HISS gives near-interface C_O plus F in an a-HfO2/a-In2O3 stack (6.4 Å into the amorphous In2O3 from interface 1) (remark: one site in one model; shallow levels aren't counted; includes a wider rearrangement of the stack) a stable charge across the gap of amorphous In2O3 of 3 e.